Simulation summary

crystal  case  theory  remark  internuclear distance of the antimony-gallium bond [Å]  smallest bonded Sb–Si distance [Å]  d_max(Sb–Si) [Å]  height above the topmost non-hydrogen atom of the adsorbate-free surface [Å]
α-cristobalite SiO2(101) slab with single (Q3) silanols at a coverage of 4.9 nm⁻²  Sb atom (in C6H18ClGaSbSi2; bonded to Ga and 2 Si) of the adsorbed product of the step O-GaCl2* + Sb(SiMe3)3 → O-GaCl(Sb(SiMe3)2)* + SiMe3Cl (earlier: GaCl3 monomer binds at O-H and loses Cl as HCl), coverage = 0.61/nm2  r2SCAN+rVV10  the product may have lower forms  2.56  2.59  2.61  2.3